Simulation summary

Y5Te (yttrium telluride) (No. 123), (110)-oriented surface, 5.4 Å film by r2SCAN → mean distance to the closest neighbouring atom 3.293 Å, film thickness measured between the outermost atomic centers 4.087 Å, shortest interatomic distance 3.257 Å
barium stannate (No. 15), (001)-oriented surface, 11.0 Å film by r2SCAN → mean distance to the closest neighbouring atom 2.115 Å, film thickness measured between the outermost atomic centers 10.62 Å, shortest interatomic distance 1.959 Å